Computed values

At the DFT (r2SCAN) level, a sheet of ordered SnSe$_{0.75}$S$_{1.25}$ (remark: doubtful: the cell and its end members may not have kept one structure) shows an energy of mixing from SnS2 and SnSe2 as such sheets of 6.233 meV/atom.